{"formula": "orthorhombic La3AlSe6", "sg": "Cmc21", "xc": "r2SCANh", "enthalpy of formation [eV per atom]": -2.09}
{"formula": "tetragonal In4AsTe3", "sg": "I4/mmm", "xc": "r2SCAN+rVV10", "enthalpy of formation [eV per atom]": -0.33}
{"formula": "tetragonal Ag6Zn7", "sg": "I4/mmm", "xc": "DFT (r2SCAN)", "enthalpy of formation [eV per atom]": -0.03}
{"formula": "monoclinic Sr2GaGeP", "sg": "P21/m", "xc": "r2SCANh", "enthalpy of formation [eV per atom]": -0.88}
{"formula": "tetragonal MgCdSi2As4", "sg": "I-4", "xc": "r2SCAN+rVV10", "enthalpy of formation [eV per atom]": -0.30}
{"formula": "orthorhombic La2Ti2O7", "sg": "Cmc21", "xc": "hybrid DFT (HSE06)", "enthalpy of formation [eV per atom]": -3.48}
{"formula": "tetragonal Cs2NiO2", "sg": "I4/mmm", "xc": "r2SCAN+U", "enthalpy of formation [eV per atom]": -1.26}
{"formula": "orthorhombic Sc3Ni2Zn3", "sg": "Cmcm", "xc": "DFT (r2SCAN)", "enthalpy of formation [eV per atom]": -0.38}
{"formula": "orthorhombic Ca3Al2Ge2", "sg": "Immm", "xc": "DFT (r2SCAN)", "enthalpy of formation [eV per atom]": -0.61}
{"formula": "trigonal Ca3Ga3NbSi2O14", "sg": "P321", "xc": "hybrid DFT (HSE06)", "enthalpy of formation [eV per atom]": -2.73}
{"formula": "cubic Co3Ir", "sg": "Pm-3m", "xc": "DFT (r2SCAN)", "enthalpy of formation [eV per atom]": 0.02}
{"formula": "hexagonal Th3InC2", "sg": "P63/mmc", "xc": "DFT (r2SCAN)", "enthalpy of formation [eV per atom]": -0.43}
{"formula": "TiNb5", "sg": "Cmmm", "xc": "DFT (r2SCAN)", "enthalpy of formation [eV per atom]": 0.02}
{"formula": "monoclinic ScSbS3", "sg": "P21/m", "xc": "DFT (r2SCAN)", "enthalpy of formation [eV per atom]": -1.20}
{"formula": "HfSe2S", "sg": "P21/m", "xc": "DFT (r2SCAN)", "enthalpy of formation [eV per atom]": -1.25}
{"formula": "cubic UNi4Al", "sg": "F-43m", "xc": "DFT (LDA)", "enthalpy of formation [eV per atom]": -0.33}
{"formula": "monoclinic NiSeO4·H2O", "sg": "C2/c", "xc": "r2SCAN+U", "enthalpy of formation [eV per atom]": -1.06}
{"formula": "rock-salt CaO", "measured": "formation enthalpy -635.1 kJ/mol, or -3.291 eV/atom (cubic, 298 K)", "xc": "r2SCAN+U+rVV10", "enthalpy of formation [eV per atom]": -3.31}
{"formula": "D023-ZrGa3", "sg": "I4/mmm", "xc": "vdW-DF-cx", "enthalpy of formation [eV per atom]": -0.54}
{"formula": "CsNaTiO3", "sg": "Cmcm", "xc": "r2SCAN+rVV10", "enthalpy of formation [eV per atom]": -2.70}
{"formula": "tetragonal MgHfN2", "sg": "I41/amd", "xc": "rev-vdW-DF2", "enthalpy of formation [eV per atom]": -1.61}
{"formula": "tetragonal Mn2Pd9Sb", "sg": "P4/mmm", "xc": "DFT (r2SCAN)", "enthalpy of formation [eV per atom]": -0.37}
{"formula": "Sc3Ga5O12", "sg": "Ia-3d", "xc": "r2SCANh", "enthalpy of formation [eV per atom]": -2.73}
{"formula": "Sc2CoZn", "sg": "P4/mmm", "xc": "DFT (r2SCAN)", "enthalpy of formation [eV per atom]": -0.38}